DFT results

Sc2CuGe2 [C2/m], (010) slab, 4.0-Å-thick slab
functional: r²SCAN
γ_surf: 1.58 J/m2

Ag7Cu3 [P4mm], (110) surface, 4.0 Å film
functional: r2SCAN+SOC
remark: doubtful: it includes the strain energy of another functional's geometry
γ_surf: 1.15 J/m2

Hf6Al2N [Fm-3m], (111) surface, 20.1 Å film
functional: r2SCAN+SOC
remark: doubtful: it includes the strain energy of another functional's geometry
γ_surf: 1.99 J/m2

Nb8Ir [Fmmm], (010) surface, 9.7 Å film
functional: r2SCAN+SOC
remark: doubtful: it includes the strain energy of another functional's geometry
γ_surf: 2.80 J/m2

InAl2NAs2 [Cm], (010) slab, 3.7-Å-thick slab
functional: PET-MAD-S 1.6 (machine-learned potential)
γ_surf: 0.51 J/m2

BaZnSi [P63/mmc], (11-20) surface, 6.4 Å film
functional: GGA-PBEsol
γ_surf: 0.92 J/m2

Rb5H3Cl2 [C2/m], (100) slab, 12.5-Å-thick slab
functional: r2SCAN+D3(BJ)-ATM+SOC
remark: doubtful: it includes the strain energy of another functional's geometry
γ_surf: 0.34 J/m2

LaBS3 [P21/m], (100) slab, 10.0-Å-thick slab
functional: GGA-PBEsol
γ_surf: 0.25 J/m2

Ir2Pt [I4/mmm], (100) slab, 5.5-Å-thick slab
functional: optB88-vdW
remark: doubtful: it includes the strain energy of another functional's geometry
γ_surf: 2.79 J/m2

VNiGa2 [P4/mmm], (110) surface, 7.7 Å film
functional: vdW-DF3-opt1
remark: doubtful: it includes the strain energy of another functional's geometry
γ_surf: 1.66 J/m2

In2GaP2Sb [I-4m2], (100) slab, 8.4-Å-thick slab
functional: GGA-PBEsol
γ_surf: 0.54 J/m2

Hf2ZrNi [P4/mmm], (110) slab, 6.7-Å-thick slab
functional: GGA-PBEsol
γ_surf: 1.89 J/m2